First-principles data

a collision-limit estimate on ωB97M(2)//PBE0-D3(BJ) gives the gas-phase reaction HfCl3(NH2) → HfCl2(NH2) + Cl (remark: not checked against measurements) an upper bound on log10(k∞/s⁻¹) at 200 °C of -39.5, an upper bound on log10(k∞/s⁻¹) at 300 °C of -29.8 and an upper bound on log10(k∞/s⁻¹) at 400 °C of -22.9.
a collision-limit estimate on PBE0-D3(BJ) predicts that the gas-phase reaction B(OEt)3 → B(OEt)2 + OEt (remark: not checked against measurements) has an upper bound on log10(k∞/s⁻¹) at 200 °C of -37.7, an upper bound on log10(k∞/s⁻¹) at 300 °C of -27.3 and an upper bound on log10(k∞/s⁻¹) at 400 °C of -20.1.
a collision-limit estimate on r²SCAN-D4//PBE0-D3(BJ) predicts that the gas-phase reaction CrO2(OEt)2 → CrO2(OEt) + OEt (remark: not checked against measurements) has an upper bound on log10(k∞/s⁻¹) at 200 °C of -14.8, an upper bound on log10(k∞/s⁻¹) at 300 °C of -8.6 and an upper bound on log10(k∞/s⁻¹) at 400 °C of -4.2.
a collision-limit estimate on PBE0-D3(BJ) predicts that the gas-phase reaction Sn(CH2SiMe3)Cl3 → SnCl3 + CH2SiMe3 (remark: not checked against measurements) has an upper bound on log10(k∞/s⁻¹) at 200 °C of -11.1, an upper bound on log10(k∞/s⁻¹) at 300 °C of -5.6 and an upper bound on log10(k∞/s⁻¹) at 400 °C of -1.7.